Simulation summary

monoclinic hafnium(IV) oxide, V$_{O}$-N$_{O}$ associate, on O bonded to 4 Hf at 2.20 Å on average and O bonded to 4 Hf at 2.20 Å on average, magnetization 1 μB per cell at charge 0 and 0 μB per cell at charge -1, not the lowest-energy form at charge 0 by DD-r²SCAN (remark: the host also self-traps holes; such values missed their lab check) → emission linewidth at 0 K for hole capture by the -1 charge state 0.49 eV
ordered Hf$_{0.5}$Zr$_{0.5}$O$_{2}$ [#7], Fe$_{Hf}$ defect, N↑ − N↓ equivalent to 5 μB at q = -1 and 4 μB at q = -2 by r2SCAN meta-GGA (remark: such values missed their lab check) → emission FWHM at 0 K for electron capture in charge state -1 0.51 eV
4H-SiC [P63mc], vanadium (V, which isn't a vacancy) on Si's site next to a vacancy of C, on the hexagonal site of C and the hexagonal site of Si, net spin 1 μB at charge 0 and 0 μB at charge -1 by HISS (remark: the spin is unsure; such values missed their lab check) → emission FWHM at 0 K for electron capture in charge state 0 0.41 eV